Task: estimate the GGA-PBEsol result for Sr2MnFeO6 (P4/mmm) (+2.25% shear strain between [110] and [001]).
Answer: net magnetic moment μ 0.7 μB/atom

Task: estimate the GGA-PBEsol result for MnTa2NbO8 (Imm2) (remark: not the ground state).
Answer: net magnetic moment μ 0.3 μB/atom

Q: What does DFT-LDA give for a nanosheet of PdTaVS6?
A: The net magnetic moment μ is 0.2 μB/atom.

Task: estimate the HSE06@PBE result for K2ReCl3Br3 (R3m) (+1.5% shear strain between [0001] and [1-100]).
Answer: net magnetic moment μ 0.3 μB/atom

Task: estimate the AM05 result for double perovskite La2CrFeO6 (R-3) (remark: not the ground state).
Answer: net magnetic moment μ 0.7 μB/atom

Q: What does revPBE give for AuInCr4Se8 (F-43m)?
A: The net magnetic moment μ is 0.9 μB/atom.

Q: What does r2SCAN+rVV10 give for Sr2SbVO6 (P4/mmm)?
A: The net magnetic moment μ is 0.2 μB/atom.

Q: What does GGA-PBEsol give for FePdNiPt (P4/mmm)?
A: The net magnetic moment μ is 1.1 μB/atom.